With SCAN, we obtain for a two-dimensional (2D) nanosheet of SbAsN2 (remark: doubtful: it includes the strain energy of another functional's geometry) a mixing energy relative to isostructural AsN and SbN sheets of -3.601 meV per atom.